Simulation summary

Task: estimate the r2SCAN+rVV10 result for C12H12CdI2N2 (C2/c).
Answer: m*e (∥ layers) 0.74 m₀, electron density-of-states effective mass 2.0 m₀, NC (300 K) 7.1e+19 per cm³, spacing of the two lowest CBs 0.06 eV, hole effective mass mp* 2.2 m₀ and hole effective mass parallel to the layers 1.5 m₀

Q: What does r2SCAN+rVV10 give for C12H12CdCl2N2O2 (P-1)?
A: The m*e (∥ layers) is 2.2 m₀, the electron density-of-states effective mass is 2.7 m₀, the NC (300 K) is 1.1e+20 per cm³, the spacing of the two lowest CBs is 1.57 eV, the hole effective mass mp* is 4.8 m₀ and the hole effective mass parallel to the layers is 4.8 m₀.

Q: What does r2SCAN+rVV10 give for C14H10Br2Cu2N4 (P21/c)?
A: The m*e (∥ layers) is 2.6 m₀, the electron density-of-states effective mass is 3.9 m₀, the NC (300 K) is 1.9e+20 per cm³, the spacing of the two lowest CBs is 0.00 eV, the hole effective mass mp* is 17 m₀ and the hole effective mass parallel to the layers is 14 m₀.

Task: estimate the r2SCAN+rVV10 result for PbTe (Cmcm).
Answer: m*e (∥ layers) 0.94 m₀, electron density-of-states effective mass 0.68 m₀, NC (300 K) 1.4e+19 per cm³, spacing of the two lowest CBs 0.41 eV, hole effective mass mp* 0.20 m₀ and hole effective mass parallel to the layers 0.14 m₀
In the lab, PbTe (halite, Fm-3m) shows a hole mass of 0.14 m_e (density-of-states).

Task: estimate the r2SCAN+rVV10 result for ClRe3Se4 (P-1).
Answer: m*e (∥ layers) 1.4 m₀, electron density-of-states effective mass 1.9 m₀, NC (300 K) 6.8e+19 per cm³, spacing of the two lowest CBs 0.35 eV, hole effective mass mp* 0.98 m₀ and hole effective mass parallel to the layers 0.99 m₀

Q: What does r2SCAN+rVV10 give for LaTbNBr3 (C2/m)?
A: The m*e (∥ layers) is 1.7 m₀, the electron density-of-states effective mass is 1.6 m₀, the NC (300 K) is 5.1e+19 per cm³, the spacing of the two lowest CBs is 1.24 eV, the hole effective mass mp* is 2.4 m₀ and the hole effective mass parallel to the layers is 1.6 m₀.

Q: What does r2SCAN+rVV10 give for NiSe2Te (P21)?
A: The m*e (∥ layers) is 0.37 m₀, the electron density-of-states effective mass is 1.8 m₀, the NC (300 K) is 6.2e+19 per cm³, the spacing of the two lowest CBs is 0.00 eV, the hole effective mass mp* is 1.4 m₀ and the hole effective mass parallel to the layers is 2.3 m₀.

Q: What does r2SCAN+U+rVV10 give for F6MgMo (C2/m)?
A: The m*e (∥ layers) is 23 m₀, the electron density-of-states effective mass is 22 m₀, the NC (300 K) is 2.6e+21 per cm³, the energy distance to the next-lowest conduction band with the same spin orientation is 1.14 eV, the hole effective mass mp* is 14 m₀ and the hole effective mass parallel to the layers is 9.4 m₀.